Calculated properties

Within HSE12s, the point defect Ba_La in IrLa (P6_3/mmc) (1 out of 16) is found to have a density of states within about 0.4 eV of the Fermi level of 0.307 states/eV per atom.

Within LDA, the neutral point defect H_i in NiPtBa2 (R3m) (28 atoms per supercell) is found to have a density of states within about 0.4 eV of the Fermi level of 0.819 states/eV per atom, a net spin moment of the cell of 0.001 μB and a largest spin moment on one atom of 0.001 μB.

Nb2PdSi2 (P4/mbm) was studied in HSE, where its density of states within about 0.4 eV of the Fermi level equals 0.431 states/eV per atom.

Within r²SCAN+SOC, In7As3Sb4 (C2/m) is found to have a density of states within about 0.4 eV of the Fermi level of 0.473 states/eV per atom.

Within BEEF-vdW, Al3Cu2 (P-3m1) is found to have a density of states within about 0.4 eV of the Fermi level of 0.290 states/eV per atom.

Within r²SCAN+rVV10, Mg4PdAg2Sn (R-3m) is found to have a density of states within about 0.4 eV of the Fermi level of 0.263 states/eV per atom.

PtNbGe (P2_1/m) was studied in HSE, where its density of states within about 0.4 eV of the Fermi level equals 0.359 states/eV per atom.

VWO4 (P-42_1m) was studied in PBEsol+U, where its density of states within about 0.4 eV of the Fermi level equals 0.378 states/eV per atom.

Within vdW-DF3-opt1, Ga4Zn2Y3 (C2/m) is found to have a density of states within about 0.4 eV of the Fermi level of 0.507 states/eV per atom.

Within GGA-PBEsol, CuY2Se (R-3m) is found to have a density of states within about 0.4 eV of the Fermi level of 0.728 states/eV per atom.

WNi4 (I4/m) was studied in HISS+SOC, where its density of states within about 0.4 eV of the Fermi level equals 0.470 states/eV per atom.

Within r²SCAN, a neutral Ba vacancy (site 1 of 2) in BaMoO3 (P63/mmc) (40-atom cell) is found to have a density of states within about 0.4 eV of the Fermi level of 0.376 states/eV per atom.